We ran DFT-r2SCAN on the (0 0 1) surface of monoclinic CoAgCu (C2/m) (t_film = 13.5 Å) and found that its surface energy is 1.2 J/m2. When Pb substituting for Na in NaVO2F2 (P21) (1 in 4) is calculated with r2SCAN+rVV10, the substitution energy is 1.6 eV. We ran rSCAN on cubic CsRbNbVN₄ (F4̄3m) (remark: doubtful: it includes the strain energy of another functional's geometry) and found that its energy of formation is -0.9 eV/atom. We ran DFT-HSE06 on the (0 1 0) surface of orthorhombic InAlBP₃ (Imm2) (t_film = 9.2 Å) and found that its calculated band gap is 0.2 eV. When S substituting for O (1-fold site) in BaTiV2O8 (P-3m1) (1 in 24) is calculated with DFT-HSE06 (remark: doubtful: it includes the strain energy of another functional's geometry), the substitution energy is 2.2 eV. We ran PBEsol+D3(BJ) on monoclinic Ga₄Se₃S (C2/m) and found that its mean electron mass is 0.15 m_e. We ran TM on a Ga-on-Zn substitution (Ga_Zn) (14-fold site) in monoclinic LaPd₄Zn₈ (C2/m) (substituted fraction x = 1/16) and found that its density of states within about 0.4 eV of the Fermi level is 0.450 states/eV per atom. We ran DFT-r2SCAN on neutral Cd on the Hg site (Cd_Hg) (next to 1 Se and 3 Te) in trigonal Cd₄Hg₂SeTe₅ (P3m1) (36-atom simulation cell, with respect to the elemental phases) and found that its defect formation energy is -0.8 eV. We ran rev-vdW-DF2 on a Ga-on-Bi substitution (Ga_Bi) (site 2 of 2) in rhombohedral Bi₃Se₄ (R3̄m) (substituted fraction x = 1/12) and found that its substitution energy is -0.5 eV. When Zr2RuGe2 (P4/mbm) is calculated with PET-MAD-S 1.6 (machine-learned potential), the volume is 17 Å³/atom. We ran DFT-HSE06 on As substituting for N in Ba3ZnN2O (P4/mmm) (1 in 8) and found that its substitution energy is -0.6 eV. When a neutral Ga-site vacancy (V_Ga) (site 1 of 4) in monoclinic Ga₄B₃As₇ (Cm) (42-atom simulation cell, with respect to the elemental phases) is calculated with SevenNet-0 (machine-learned potential), the defect formation energy is 0.6 eV. When the (1 0 1) surface of theta-Al₂Cu (I4/mcm) (t_film = 7.5 Å) is calculated with DFT-r2SCAN, the density of states within about 0.2 eV of the Fermi level is 0.309 states/eV per atom. We ran DD-r2SCANH on Ir substituting for Si in CdI2-type SiS2 (P-3m1) (1 in 9) and found that its calculated widest gap near the Fermi level is 1.763 eV, its calculated gap between filled and empty levels is 0.408 eV, its net spin moment of the cell is 1 μB and its largest spin moment on one atom is 0.524 μB. When the (0 0 1) surface of tetragonal Mo₅Al₃ (I4/mcm) (t_film = 6.6 Å) is calculated with DFT-PBEsol, the surface energy is 2.5 J/m2. When rhombohedral Ti₂GaC (R3m) is calculated with PET-OMAD-S (machine-learned potential), the energy of formation is -0.8 eV/atom.